Zn2SnO4 (P4122) doped with 1.5×10^21 cm^-3 Cl on O sites (3.12% substitution), periodic array of neutral dopants, site beside 3 Zn and 1 Sn, at the undoped r2SCAN lattice, site symmetry 1 by r2SCAN (remark: not checked against measurements) → (E_F − E_CBM)_SOC − (E_F − E_CBM)_noSOC for the rigid-band pristine host with the same number of electrons 0.000 eV
BP (space group F-43m) doped with Si to 2.7×10²¹ cm⁻³ (6.25% substitution of P), neutral dopants on a regular lattice, r2SCAN cell of the dopant-free crystal by r2SCAN (remark: not checked against measurements) → spin-orbit-induced change in the band-filling energy E_v − E_F of the undoped host at equivalent rigid-band hole doping 0.014 eV
wurtzite CdS (P63mc) with I on 1.39% of the S sites (2.8×10²⁰ cm⁻³), periodic array of neutral dopants, at the undoped r2SCAN+rVV10 lattice by r2SCAN (remark: not checked against measurements) → (E_F − E_CBM)_SOC − (E_F − E_CBM)_noSOC for the rigid-band pristine host with the same number of electrons -0.001 eV
GaP (F-43m) with Mg replacing 3.12% of the Ga atoms (7.7×10²⁰ cm⁻³), neutral dopants on a regular lattice, r2SCAN cell of the dopant-free crystal by r2SCAN (remark: not checked against measurements) → spin-orbit-induced change in the band-filling energy E_v − E_F of the undoped host at equivalent rigid-band hole doping 0.026 eV
I-doped SnO2 (P42/mnm, 3.12% of O sites substituted, 1.7×10²¹ cm⁻³), periodic array of neutral dopants, at the undoped r2SCAN lattice, site symmetry m by r2SCAN (remark: not checked against measurements; the host is distorted throughout the cell; another form is close in energy, and other methods may prefer it) → (E_F − E_CBM)_SOC − (E_F − E_CBM)_noSOC for the rigid-band pristine host with the same number of electrons -0.001 eV